Simulation summary

thermal ALD of Mo on Mo(321) from MoOCl4, then B2H6, doses: 10 Pa for 2 s then 100 Pa for 10 s, with 5 s purges; a mean-field microkinetic model on r²SCAN+rVV10//rev-vdW-DF2 (worse than guessing on published processes) (remark: this model missed its lab check; every site acts as a step edge in the model; saturation is unsure, as dense layers rebuild the surface; no growth of Mo, with solid B favoured; that may be false, as this functional puts deposition too far uphill); net Mo deposition per ALD cycle at 400 °C: 0.00 atoms/nm²